Simulation summary

At the HSE level, orthorhombic HfNi₂Ru₄Zn (Amm2, orthorhombic) shows a calculated bandgap of 0.00 eV.
Measurements on ZnGeN2 (Pna21) find a band gap of 3.3 eV (orthorhombic). At the HSE level, beta-NaFeO2-type zinc germanium nitride shows a calculated bandgap of 3.17 eV.
According to HSE, the (010) surface of Sc2HfNiCu2Al3 (Amm2) (6.0 Å film) has a calculated bandgap of 0.00 eV.
At the HSE level, the (010) surface of monoclinic SbGaS₂Te (Cc, monoclinic) (18.6 Å thick) shows a calculated bandgap of 1.53 eV.
According to HSE, the (010) surface of orthorhombic ordered Ga₀.₂Al₀.₈P₀.₂As₀.₈ (Imm2, orthorhombic) (10.0 Å thick) has a calculated bandgap of 1.52 eV.
At the r2SCAN+rVV10 level, the (101) surface of tetragonal Y₂CoAl₄Ge₂ (I4/mmm, tetragonal) (8.0 Å thick) shows a calculated bandgap of 0.00 eV.
According to GGA-PBEsol, the (001) surface of CaAg4P2 (P42/mnm) (8.2 Å film) has a calculated bandgap of 0.00 eV.
At the GGA-PBEsol level, orthorhombic ordered Hg₀.₅Zn₀.₅S (Pmn2₁, orthorhombic) shows a calculated bandgap of 0.46 eV.
According to r2SCAN+D3(BJ), a freestanding sheet of orthorhombic silicon diarsenide (Pbam, orthorhombic) (1-layer slab) has a calculated bandgap of 1.69 eV.
At the HISS level, the (001) surface of FeCo4Ni8 (C2/m) (10.1 Å film) shows a calculated bandgap of 0.00 eV.
According to r2SCAN+SOC, the (110) surface of Ta2Pd (Fmmm) (13.8 Å film) has a calculated bandgap of 0.00 eV.
According to HSEsol, Co4Ni3 (P63/m) has a calculated bandgap of 0.00 eV.
At the r²SCAN level, the (112̄0) surface of trigonal BaScIrO₆ (P312, trigonal) (10.6 Å thick) shows a calculated bandgap of 0.72 eV.
At the GGA-PBEsol level, a (110) film of Cs2Ga2As2O (about 8 Å thick (on the ordered crystal's own axes), with K for the outermost Cs) shows a calculated bandgap of 1.15 eV.
According to GGA-PBEsol, a film with its surfaces parallel to the (010) planes of CaPtGa₂ (thickness ≈ 10 Å, Ba substituted for the outermost Ca) has a calculated bandgap of 0.00 eV.
According to GGA-PBEsol, the (001) surface of cubic FeSeS (P2₁3, cubic) (8.3 Å thick) has a calculated bandgap of 0.33 eV.
According to r2SCAN0, rhombohedral Rb₅CuSb₂ (R3̄m, rhombohedral) has a calculated bandgap of 2.13 eV.
As measured, bulk CaF2 (Fm-3m) has a band gap of 12.0 eV (approximate value). At the GGA-PBEsol level, the (311) surface of cubic calcium fluoride (6.5 Å thick) shows a calculated bandgap of 6.27 eV.
Experiment gives Cs3BAs2 (monoclinic) a band gap of 1.8 eV (single crystal). At the LDA level, monoclinic Cs₃BAs₂ (C2/c, monoclinic) shows a calculated bandgap of 1.28 eV.
According to PBEsol+DMFT, the (100) surface of orthorhombic Li₂RuSnO₆ (Pnn2, orthorhombic) (9.8 Å thick) has a calculated bandgap of 0.68 eV.
At the sX-LDA level, Ga3AlBAs5 (Cm) shows a calculated bandgap of 1.02 eV.
At the HISS level, the (001) surface of orthorhombic MnNi₅Zn₆ (Immm, orthorhombic) (5.6 Å thick) shows a calculated bandgap of 0.00 eV.
At the HSE level, the (100) surface of tetragonal YNbSi (I4/mmm, tetragonal) (7.9 Å thick) shows a calculated bandgap of 0.00 eV.
When Cu2HgGeS4 (high-temperature orthorhombic, Pmn21) is measured, the band gap is 1.6 eV. At the HSE level, Cu2HgGeS4 (Fmm2) shows a calculated bandgap of 1.24 eV.